Simulation summary

band alignment (HSE06, as a correction to r2SCAN+rVV10) predicts that the (0 0 1) face of Tl2WOS3 (Pnma, orthorhombic) (against: water) has a margin for making hydrogen at pH 7 by HSE06 of 1.29 eV, a margin for making oxygen at pH 7 by HSE06 of 0.61 eV and a limiting margin for splitting neutral water by HSE06 at the most stable face of 0.61 eV.
band alignment (HSE06, as a correction to r2SCAN+rVV10) predicts that the (0 1 1) face of Cs4K3NaW4S16 (P1, triclinic) (against: water) has a margin for making hydrogen at pH 7 by HSE06 of 0.98 eV, a margin for making oxygen at pH 7 by HSE06 of 0.43 eV and a limiting margin for splitting neutral water by HSE06 at the most stable face of 0.43 eV.
band alignment (HSE06, as a correction to r2SCAN+rVV10) gives the (1 1 2) face of NaLiCdSnS4 (P2/m, monoclinic) a margin for making hydrogen at pH 7 by HSE06 of -0.52 eV, a margin for making oxygen at pH 7 by HSE06 of 0.63 eV and a limiting margin for splitting neutral water by HSE06 at the most stable face of -0.52 eV.
band alignment (HSE06, as a correction to r2SCAN+rVV10) gives the (001) surface of W2Mo7Se5S61 (P1) (against: water) a margin for making hydrogen at pH 7 by HSE06 of 0.23 eV, a margin for making oxygen at pH 7 by HSE06 of 0.91 eV and a limiting margin for splitting neutral water by HSE06 at the most stable face of 0.23 eV.
band alignment (HSE06, as a correction to r2SCAN+rVV10) predicts that the (01-12) surface of BaSrZnTeO6 (R-3) has a margin for making hydrogen at pH 7 by HSE06 of 2.61 eV, a margin for making oxygen at pH 7 by HSE06 of 0.41 eV and a limiting margin for splitting neutral water by HSE06 at the most stable face of 0.41 eV.
band alignment (HSE06, as a correction to r2SCAN+rVV10) predicts that the (1 2 1) face of Li2ZnGeSe2S2 (C2, monoclinic) (remark: from the mean of two faces 0.3 eV apart; a learned potential puts a cut that couldn't be used 0.06 J/m² lower) has a margin for making hydrogen at pH 7 by HSE06 of 0.27 eV, a margin for making oxygen at pH 7 by HSE06 of 1.84 eV and a limiting margin for splitting neutral water by HSE06 at the most stable face of 0.27 eV.
band alignment (HSE06, as a correction to r2SCAN+rVV10) gives the (1 1 0) face of Cu2BeSiS4 (I-4, tetragonal) (against: water) (remark: a learned potential puts a cut that couldn't be used 0.14 J/m² lower) a margin for making hydrogen at pH 7 by HSE06 of 0.92 eV, a margin for making oxygen at pH 7 by HSE06 of 0.84 eV and a limiting margin for splitting neutral water by HSE06 of 0.84 eV.
band alignment (HSE06, as a correction to r2SCAN+rVV10) predicts that the (1 0 1) face of lithium copper aluminum selenide (LiCuAl2Se4) (I-4, tetragonal) (against: water) (remark: from the mean of two faces 0.5 eV apart; about 0.4 eV more on a face of like energy) has a margin for making hydrogen at pH 7 by HSE06 of 0.87 eV.
band alignment (HSE06, as a correction to r2SCAN+rVV10) predicts that the (1 1 6) face of Li6Cd2ZnSi3Se12 (I-4, tetragonal) (remark: about 0.4 eV more on a face of like energy) has a margin for making hydrogen at pH 7 by HSE06 of 0.50 eV and a limiting margin for splitting neutral water by HSE06 at the most stable face of 0.50 eV.
band alignment (HSE06, as a correction to r2SCAN+rVV10) gives the (1 0 -1) face of thallium niobium oxide (Tl2Nb4O11) (C2/c, monoclinic) (remark: a learned potential puts a cut that couldn't be used 0.08 J/m² lower) a margin for making hydrogen at pH 7 by HSE06 of 0.04 eV, a margin for making oxygen at pH 7 by HSE06 of 1.19 eV and a limiting margin for splitting neutral water by HSE06 at the most stable face of 0.04 eV.
band alignment (HSE06, as a correction to r2SCAN+rVV10) gives the (1 0 0) face of lead titanium oxide (Pb3Ti2O7) (Cmc2_1, orthorhombic) (atoms: as cut, against: water) a margin for making hydrogen at pH 7 by HSE06 of 2.29 eV, a margin for making oxygen at pH 7 by HSE06 of -0.09 eV and a limiting margin for splitting neutral water by HSE06 of -0.09 eV.
band alignment (HSE06, as a correction to r2SCAN+rVV10) gives the (10-10) face of GeSi11C12 (P31m, trigonal) (against: water) a margin for making hydrogen at pH 7 by HSE06 of 0.96 eV, a margin for making oxygen at pH 7 by HSE06 of 0.95 eV and a limiting margin for splitting neutral water by HSE06 at the most stable face of 0.95 eV.